First-principles data

Calculations on VIr₃ (Pm3̄m, no. 221) with GGA-PBEsol yield a formation enthalpy of -0.49 eV/atom. Calculations on W at the Ta position in Ta₂Ni₃Zn (P6₃/mmc, no. 194) (1 out of 12) with r²SCAN yield a lattice parameter a of 4.841 Å, a length of lattice vector c of 7.676 Å, an avg. dopant–NN distance (16 neighbors) of 2.825 Å and an atomic volume change ΔΩ/Ω0 of -0.433 %. Calculations on Ni substituting for Ti in Ti4Co7Ge6 (Im-3m) (25% Ni) with HISS yield a DOS near EF (about ±0.4 eV) of 0.276 states/eV per atom. Calculations on Ag₄Al₃(112̄0) surface (R3m, no. 160) (5.8 Å thick layer) with PET-OMAD-S (machine-learned potential) yield a γ_surf of 1.10 J/m2. Calculations on AuSbTe(110) surface (C2/c, no. 15) (8.4 Å thick layer) with vdW-DF2 yield an IP of 5.12 eV. With HSE, we obtain for LaPd2Ga (P63/mmc) a theoretical band-gap energy of 0.00 eV. With HSE, we obtain for Y₈Ti (I4/mmm, no. 139) a theoretical band-gap energy of 0.00 eV. With WC, we obtain for a neutral O vacancy (site 4 of 5) in YAgW₂O₈ (C2/m, no. 12) (24-atom simulation cell) a total magnetization of the cell of 2 μB and a highest spin magnetic moment among all atomic sites of 1.191 μB. Calculations on VW8Mo4 (R-3m) with PET-OMat-S (machine-learned potential) (remark: without LO-TO splitting) yield a highest Γ-point phonon frequency of 275 1/cm. Calculations on MoPd₆Zn (P4/mmm, no. 123) with GGA-PBEsol yield a DOS near EF (about ±0.4 eV) of 0.630 states/eV per atom. Calculations on Au substituting for Bi in Pd3Bi3Sb (R-3) (1 in 12) with GGA-PBEsol yield a lattice parameter a of 8.166 Å, a length of lattice vector c of 16.43 Å, an avg. dopant–NN distance (5 neighbors) of 2.849 Å and an atomic volume change ΔΩ/Ω0 of -3.095 %. Calculations on ZrMoGe(001) surface (Pnma, no. 62) (4.1 Å thick layer) with r²SCAN yield an average distance from each atom to its closest neighbor of 2.665 Å, a vertical distance between the film's topmost and bottommost nuclei of 2.591 Å and a shortest interatomic contact of 2.592 Å. With HISS, we obtain for HfSi₂C₃(100) surface (Imm2, no. 44) (6.4 Å thick layer) an IP of 4.98 eV. Calculations on NbCu₂(100) surface (I4/mmm, no. 139) (4.1 Å thick layer) with GGA-PBEsol yield a γ_surf of 2.34 J/m2. With LDA, we obtain for ScMo₅(100) surface (Cmmm, no. 65) (11.1 Å thick layer) (remark: doubtful: it includes the strain energy of another functional's geometry) a γ_surf of 2.87 J/m2. Calculations on the (001) surface of K2UO4 (I4/mmm) (13.2 Å film) with r²SCAN yield a CBM depth below vacuum of 1.93 eV. With GGA-PBEsol, we obtain for Co substituting for Pt (next to 1 Mn and 11 Pt) in MnPt8 (I4/mmm) (1 in 24) (remark: doubtful) a total magnetization of the cell of 14.99 μB. With mBEEF, we obtain for ScHI₂ (R3m, no. 160) (remark: doubtful) a CBM effective mass of 1.18 mₑ. With GGA-PBEsol, we obtain for a neutral interstitial Li atom in ordered Cd₀.₅Zn₁.₅SnO₄ (R3̄m, no. 166) (28-atom simulation cell) a theoretical HOMO-LUMO gap of 0.000 eV. Calculations on a neutral I vacancy in Cs₂TcBr₄I₂ (I4/mmm, no. 139) (36 atoms per supercell, pure elements as reference) with PET-OMAD-S (machine-learned potential) yield a formation energy E_f of 0.88 eV. Calculations on Ti₃VC₂P₂(112̄0) surface (P3m1, no. 156) (4.7 Å thick layer) with WC (remark: doubtful: it includes the strain energy of another functional's geometry) yield a γ_surf of 2.72 J/m2. With PET-OMat-S (machine-learned potential), we obtain for a neutral Ni vacancy (next to 3 Mo, 2 Ni and 5 Si) in MoNi₂Si₃ (Pmc2₁, no. 26) (24 atoms per supercell, pure elements as reference) a formation energy E_f of 1.87 eV. With GGA-PBEsol, we obtain for Se at the Cl position (site 1 of 2) in CuGaCl₂I₂ (P1, no. 1) (1 out of 12) a total magnetization of the cell of 1 μB and a highest spin magnetic moment among all atomic sites of 0.279 μB. With GGA-PBEsol, we obtain for Li at the Cu position in Sr₂CuF₆ (Cmce, no. 64) (1 out of 4) a highest spin magnetic moment among all atomic sites of 0.520 μB.